Computed values

We ran rev-vdW-DF2 on CH<sub>3</sub>C(CH)N/MoSi<sub>2</sub>(10-11) (hexagonal phase, Si termination) and found that its C-N bond length of the adsorbed species is 1.36 Å. When Al(CH2CHCH2)(N(CH3)2) adsorbed on Al/Ni-terminated NiAl(110) is calculated with rev-vdW-DF2, the C-N bond length of the adsorbed species is 1.48 Å. We ran rev-vdW-DF2 on the Al(N(CH<sub>3</sub>)<sub>2</sub>)(C<sub>2</sub>H<sub>5</sub>) adsorbate on a γ-TiAl(110) slab with a terminating Al layer and found that its C-N bond length of the adsorbed species is 1.48 Å. When Co(CH<sub>3</sub>N(CH<sub>2</sub>)CH<sub>2</sub>CH<sub>2</sub>N(CH<sub>3</sub>)CH<sub>3</sub>)Cl<sub>2</sub> on Si-terminated CoSi<sub>2</sub>(111) is calculated with rev-vdW-DF2, the C-N bond length of the adsorbed species is 1.48 Å, the C-C bond length of the adsorbed species is 1.51 Å and the longest Co-Cl bond length in the adsorbate is 2.46 Å. When Al(CH3CH(CH2)CH3)(N(CH3)2) adsorbed on Al/Sc-terminated Al3Sc(111) is calculated with rev-vdW-DF2, the C-N bond length of the adsorbed species is 1.48 Å. We ran rev-vdW-DF2 on SiF3N(CH3)2 adsorbed on Si-terminated NiSi2(111) and found that its C-N bond length of the adsorbed species is 1.47 Å, its N-Si bond length of the adsorbed species is 1.70 Å and its longest Si-F bond length in the adsorbate is 1.59 Å.